## vaterite lutetium orthoborate (C2/c, no. 15)
PBEsol ΔSCF results
Stokes shift energy of trivalent cerium: 0.14 eV

## elpasolite YNaRb2F6
PBEsol ΔSCF results
Stokes shift energy of trivalent cerium: 0.84 eV

## orthorhombic lutetium orthoaluminate
PBEsol ΔSCF results
Stokes shift energy of trivalent cerium: 0.50 eV